CoRh₄Al₅ in #83 by HSE06 → calculated Eg 0.0 eV